Relaxed structures from a DFT study of a free-standing 0.6 nm diameter [010] nanowire of Cu3Al (Pmmn); with the a axis shorter than b, 12 atoms per repeat

They can include metastable forms, forms that only their symmetry keeps from distorting, and reference structures, such as a clean host or a free molecule. Many lattices were held, and may come from another functional.

A wire (3 Al and 9 Cu atoms), relaxed in PBEsol:
12
Lattice="5.1371 0 0 0 16 0 0 -8 13.8564" pbc="T F F"
Cu 1.265 3.983 5.416
Cu 3.876 3.982 5.417
Al 2.57 5.945 6.023
Cu 0 5.999 6.021
Cu 0.002 1.98 6.068
Al 2.569 2.037 6.073
Al 0.001 4.008 7.701
Cu 2.57 4.011 7.911
Cu 1.277 6.08 8.102
Cu 3.862 6.08 8.101
Cu 1.276 1.948 8.152
Cu 3.863 1.946 8.153

A wire (3 Al and 9 Cu atoms), relaxed in PBEsol:
12
Lattice="5.1371 0 0 0 16 0 0 -8 13.8564" pbc="T F F"
Cu 0 1.947 5.744
Al 2.569 1.952 5.684
Al 2.569 6.048 5.684
Cu 0 6.052 5.745
Cu 1.268 4 6.064
Cu 3.869 3.999 6.064
Cu 1.285 2.039 7.813
Cu 3.852 2.039 7.813
Cu 1.285 5.962 7.813
Cu 3.852 5.962 7.813
Cu 2.569 4 8.348
Al 0 4 8.553

A wire (3 Al and 9 Cu atoms), relaxed in r2SCAN:
12
Lattice="5.1371 0 0 0 16 0 0 -8 13.8564" pbc="T F F"
Cu 1.264 3.991 5.395
Cu 3.874 3.991 5.396
Al 2.567 5.945 6.026
Cu 5.136 5.988 6.026
Cu 0.003 2.003 6.052
Al 2.57 2.048 6.058
Al 0.001 4.005 7.721
Cu 2.57 4.002 7.983
Cu 1.281 1.937 8.137
Cu 3.865 1.937 8.136
Cu 1.281 6.075 8.105
Cu 3.854 6.076 8.105
